We ran HSE06 on a triply Ge-backbonded Ge dangling-bond defect with additional H close to where SiO₂ meets the (001) face of germanium (in the germanium, 1.0 Å away from interface 2) (remark: one site in one model; a lower structure may be missing; not checked against measurements) and found that its binding energy (positive if bound) relative to interstitial H 7.0 Å into the Ge (Fermi level at the VBM of Ge) is 1.99 eV, its binding energy (positive if bound) relative to interstitial H 7.0 Å into the Ge (Fermi level at mid-gap of Ge) is 1.99 eV and its binding energy (positive if bound) relative to interstitial H 7.0 Å into the Ge (Fermi level at the CBM of Ge) is 1.37 eV.